Calculated properties

Silicon-site gold (AuSi) in Heusler MnCo₂Si (12.5% Au) was studied in GGA-PBEsol, where its density of states within about 0.4 eV of the Fermi level equals 0.459 states/eV per atom, its spin polarisation near the Fermi level equals 50.70 %, its net spin moment of the cell equals 37.03 μB and its largest spin moment on one atom equals 2.948 μB.

Germanium-site zinc (ZnGe) in cubic Ti₄Co₇Ge₆ in Im-3m (1 in 12) was studied in r²SCAN, where its density of states within about 0.4 eV of the Fermi level equals 0.498 states/eV per atom.

tetragonal Mo₅Cr₄ in I4/mmm was studied in GGA-PBEsol, where its density of states within about 0.4 eV of the Fermi level equals 0.797 states/eV per atom.

Platinum-site iridium (IrPt) (site 1 of 2) in tetragonal Pt₄Cu₃ in I4/mmm (1 in 20) was studied in GGA-PBEsol, where its density of states within about 0.4 eV of the Fermi level equals 0.944 states/eV per atom.

Within HSE, hexagonal Hf₃GaN₂ in P6₃/mmc is found to have a density of states within about 0.4 eV of the Fermi level of 0.302 states/eV per atom, a shear modulus (Hill average) of 137.3 GPa, a Young's modulus (Hill average) of 334.1 GPa, an elastic constant C11 of 391.3 GPa, an elastic constant C12 of 97.20 GPa and an elastic constant C13 of 119.2 GPa.

Within AM05, Pt substituting for Au (3-fold site) in Sr3Au4Al2 in C2/m (1 in 12) is found to have a density of states within about 0.4 eV of the Fermi level of 0.533 states/eV per atom.

Tantalum-site scandium (ScTa) (site 1 of 2) in orthorhombic ordered Ta₀.₇₅Nb₀.₂₅W in Pmmm (16.7% Sc) was studied in LDA, where its density of states within about 0.4 eV of the Fermi level equals 0.829 states/eV per atom.

Within HSE, a neutral yttrium self-interstitial (Yᵢ) in rhombohedral CaYSeS in R3m (28-atom cell) is found to have a density of states within about 0.4 eV of the Fermi level of 0.272 states/eV per atom.

Hf3Ta3NbC7 in I4mm was studied in r²SCAN, where its density of states within about 0.4 eV of the Fermi level equals 0.254 states/eV per atom.

Within GGA-PBEsol, titanium-site rhodium (RhTi) in cubic Laves phase TiCr₂ (1 in 8) is found to have a density of states within about 0.4 eV of the Fermi level of 0.883 states/eV per atom.

tetragonal Zr₂IrNi₃Si₄ in P-4m2 was studied in vdW-DF-cx, where its density of states within about 0.4 eV of the Fermi level equals 0.423 states/eV per atom.

Within r²SCAN, titanium-site chromium (CrTi) (7-fold site) in tetragonal Ti₅Se₄ in I4/m (1 in 15) is found to have a density of states within about 0.4 eV of the Fermi level of 0.678 states/eV per atom.

Within r2SCAN+rVV10, a neutral magnesium self-interstitial (Mgᵢ) in tetragonal Ca₂MgNi₄Sb₃ in P-4m2 (30-atom cell) is found to have a density of states within about 0.4 eV of the Fermi level of 0.443 states/eV per atom.

Within GGA-PBEsol, nickel-site gallium (GaNi) (next to 7 Al, 1 Cu and 6 Ni) in monoclinic Ni₆CuAl₅ in C2/m (1 in 12) is found to have a density of states within about 0.4 eV of the Fermi level of 0.427 states/eV per atom.

Within WC, tin-site gold (Au_Sn) in A15 V₃Sn in Pm-3n (1 in 8) is found to have a density of states within about 0.4 eV of the Fermi level of 1.343 states/eV per atom.

Mn substituting for Fe in Nb2Fe in I4/mcm (1 in 8) was studied in HISS, where its density of states within about 0.4 eV of the Fermi level equals 0.688 states/eV per atom.

Aluminum-site germanium (GeAl) (next to 6 Al, 2 Nb, 2 Ti and 2 W) in tetragonal TiNbWAl₅ in P4/mmm (1 in 20) was studied in r2SCAN+SOC, where its density of states within about 0.4 eV of the Fermi level equals 0.526 states/eV per atom.

Within r²SCAN, sulfur-site bismuth (BiS) in tetragonal PtRh₂S₄ in I4₁/amd (1 in 16) is found to have a density of states within about 0.4 eV of the Fermi level of 0.482 states/eV per atom.

Within r2SCAN+D3(BJ), tetragonal LaIr₂Zn₂B in P4/mmm is found to have a density of states within about 0.4 eV of the Fermi level of 0.261 states/eV per atom.

Within v2-sregTM, neutral antisite ruthenium on the zinc sublattice (RuZn) (site 3 of 4) in tetragonal Ru₂CuZn₉ in P4/mmm (48-atom cell) is found to have a density of states within about 0.4 eV of the Fermi level of 0.501 states/eV per atom.

A neutral vacant aluminum site (VAl) (site 3 of 5) in monoclinic Ti₃CoAl₈ in P2/m (24-atom cell) was studied in r2SCAN+rVV10, where its density of states within about 0.4 eV of the Fermi level equals 0.530 states/eV per atom.

monoclinic Zr₄Ta₂C₅ in C2/m was studied in r²SCAN, where its density of states within about 0.4 eV of the Fermi level equals 0.275 states/eV per atom.

tetragonal ScPdAuAg in I-4m2 was studied in HSEsol, where its density of states within about 0.4 eV of the Fermi level equals 0.326 states/eV per atom.

Within r²SCAN, tellurium-site iodine (ITe) in orthorhombic Sc₇Te in Cmcm (1 in 4) is found to have a density of states within about 0.4 eV of the Fermi level of 1.181 states/eV per atom.